Calculated properties

TlBi7In3IrTa4O28 (space group P1), (011) face; DFT (r2SCAN) (remark: may be polar); surface energy 0.83 J/m2
Cd2TeO5 (space group Cmcm), (001) face; DFT (r2SCAN); surface energy 0.68 J/m2
Ca2Zr3O8 (space group P-1), (122) face; DFT (r2SCAN); surface energy 0.99 J/m2
Gd2Si2O7 (space group Pnma), (210) face; DFT (r2SCAN); surface energy 1.12 J/m2
Sr16Bi7PdPtSc7O48 (space group P-1), (11-1) face; DFT (r2SCAN) (remark: may be polar); surface energy 1.31 J/m2
In2(CN2)3 (space group R-3c), (10-11) face; DFT (r2SCAN); surface energy 0.67 J/m2
Zr36SiO36 (space group Cm), (100) face; DFT (PBEsol); surface energy 1.66 J/m2
Hf5Ge3B (space group P63/mcm), (0001) face; DFT (PBEsol); surface energy 2.16 J/m2
Mg2FeIr5B2 (space group P4/mbm), (310) face; DFT (r2SCAN); surface energy 2.37 J/m2
La4NiBi2 (space group I-42d), (101) surface, no spin; DFT (PBEsol); surface energy 0.84 J/m2
NaBa5GeBiO2 (space group Pnnm), (141) face; DFT (r2SCAN); surface energy 0.47 J/m2
Cs6Cu12ScTi2Mo2ReTe8Se12S4 (space group Pm), (001) face; DFT (r2SCAN) (remark: may be polar); surface energy 0.19 J/m2
BeSiB2P4 (space group I-4), (114) surface; DFT (r2SCAN) (remark: may be polar); surface energy 1.68 J/m2
GaAl3N4 (space group Pmn21), (120) surface; r2SCAN+rVV10; surface energy 2.53 J/m2
Tl2WO4 (space group P-3m1), (10-11) face; r2SCAN+rVV10 (remark: perhaps lowered by a distortion); surface energy 0.27 J/m2
Cs2MgCd2Te4 (space group Ibam), (001) surface; r2SCAN+rVV10; surface energy 0.29 J/m2